DFT results

Within r²SCAN+rVV10, the short-circuited Mo(110)/Pca2_1-Hf0.5Zr0.5O2(001)/Mo(110) heterostructure (8 cation planes thick, ordered alloy, bcc Mo strained to fit the film, abrupt single-domain model, polarization counted from cubic fluorite, with 1/2 H added for each outermost cation at its top interface, polarized away from the top interface, at the interface that the polarization points away from) (remark: not checked against measurements) is found to have a signed distance from the film's outermost cation plane to its outermost oxygen atom (outward positive) of 1.50 Å.